Calculated properties

Nb4N3 (I4/mmm), indium atom occupying a nitrogen lattice site (In_N), the lowest of the inequivalent sites
functional: r2SCAN
Bader charge on In: -0.80 e
μ(In): 0 μ_B
relaxation volume: 19.5 Å³
d_min(In-Nb): 2.51 angstrom
d_min(In-N): 3.12 angstrom

In_i in amorphous Ta40W35Si25, relaxed from the largest voids, mean over sites
functional: r2SCAN
remark: a learned potential made the glass
net Bader charge on In at the saddle point of the lowest-barrier jump: -0.22 e
V_Bader(In) at the lowest-barrier saddle point: 17.8 Å³
magnetic moment of In at the saddle point of the lowest-barrier hop: 0 μ_B
distance between In and the closest neighboring atom at the saddle point of the lowest-barrier jump: 2.52 angstrom

a-InGaZnO4 (6.9 OH/nm²), In atom (bonded to 3 C, and to O of the surface) of intact adsorbed (3-dimethylaminopropyl)dimethylindium, coverage 0.86 per nm²
functional: r²SCAN on r²SCAN+rVV10 geometries
remark: one small patch, and a learned potential made the glass; the surface is metastable, as it has a lower form; partly dissociated, with a bond stretched by over 18%; a bond of the surface opens
initial-state Bader charge of In (no core hole): 1.30 e
Bader charge on core-ionised In, counting the hole's positive charge: 1.65 e
Bader electrons gained by the adsorbate upon core-hole creation (overestimates the charge transfer): 0.15

an extra In atom in amorphous Zr41Si11N48, relaxed from the largest voids, mean over sites
functional: r2SCAN
remark: a learned potential made the glass
net Bader charge on In at the saddle point of the lowest-barrier jump: -0.04 e
V_Bader(In) at the lowest-barrier saddle point: 24.2 Å³
magnetic moment of In at the saddle point of the lowest-barrier hop: 0 μ_B
distance between In and the closest neighboring atom at the saddle point of the lowest-barrier jump: 2.37 angstrom

TaN (P-62m), In on Ta's site, the lowest of the inequivalent sites
functional: r2SCAN
Bader charge on In: 0.97 e
μ(In): 0 μ_B
relaxation volume: 3.3 Å³
d_min(In-N): 2.20 angstrom

bare InP(110), surface In atom (bonded to 3 P, and to N of the adsorbate; 0.1 Å below the adsorbate-free surface's top heavy atom) beside the adsorbed product of the step NH3 → NH2* + H* (NH3 dissociates at a bond to H), coverage 0.68 per nm²
functional: r²SCAN on r²SCAN+rVV10 geometries
remark: the product may have lower forms
initial-state Bader charge of In (no core hole): 1.13 e
Bader charge on core-ionised In, counting the hole's positive charge: 1.34 e

MoP (P-6m2), indium diffusing interstitially
functional: r2SCAN
QTAIM (Bader) net atomic charge of In at the saddle point: 0.16 e
transition-state indium magnetic moment: 0 μ_B
relaxation volume ΔV_rel at the transition state: 27.1 Å³
shortest In–P separation in the transition-state geometry: 2.28 angstrom
shortest In–Mo separation in the transition-state geometry: 2.55 angstrom